Computed values

Crystal	Space group	Theory	Calculated electronic band gap [eV]
Pb<sub>7</sub>GaTi<sub>8</sub>O<sub>24</sub>	P4mm, #99	r²SCAN	1.01